{"formula": "Ti3VSi4 (titanium vanadium silicide)", "sg": "No. 47", "xc": "PET-OMat-S (machine-learned potential)", "shear modulus (Hill average) [GPa]": 48.75, "Young's modulus (Hill average) [GPa]": 131.0}
{"formula": "wurtzite SiGe", "xc": "HSE06@PBE", "calculated band gap [eV]": 0.97, "measured": "Si0.5Ge0.5 (alloy, amorphous): optical gap 1.43 eV (film, hydrogenated a-Si,Ge:H, about 50 at.% Ge, magnetron sputtered, Tauc plot)"}
{"formula": "Sn3GeSi3", "sg": "No. 8", "xc": "r2SCAN", "remark": "doubtful: the gap is so narrow that the bands may be crossed or inverted", "calculated band gap [eV]": 0.11}
{"formula": "Cd2BiCl (cadmium bismuth chloride)", "sg": "No. 160", "xc": "RPBE", "formation energy [eV/atom]": -0.31}
{"formula": "WMoS4 (tungsten molybdenum sulfide)", "case": "free-standing 2D crystal, isotropic in-plane strain of -0.5%", "xc": "r2SCAN", "remark": "doubtful", "hole mass (harmonic mean over directions) [m_e]": 0.469}
{"formula": "ZrPtS2Se2", "case": "sheet", "xc": "PBEsol", "calculated band gap [eV]": 0.66}
{"formula": "Ti4Al2CN", "sg": "P-3m1", "case": "-0.5% uniaxial strain along [1-100]", "xc": "PBEsol", "lattice constant a [Å]": 2.994, "lattice constant c [Å]": 13.58, "density [g/cm³]": 4.264, "mean distance to the nearest neighbour [Å]": 2.260, "shortest distance from Ti to its first shell of neighbours [Å]": 2.066, "longest distance from Ti to its first shell of neighbours [Å]": 2.081, "measured": "unstrained Ti2AlC0.5N0.5 (alloy, 211 MAX phase, P63/mmc): density 4.2 g/cm³"}
{"formula": "intermetallic MoVAl", "sg": "No. 107", "xc": "PET-OMat-S (machine-learned potential)", "volume [Å³/atom]": 15.0}